Calculated properties

Formula, Symmetry, Functional, Volume [Å³ per atom]
Rh3Ru, I4/mmm, r2SCAN-L, 14.0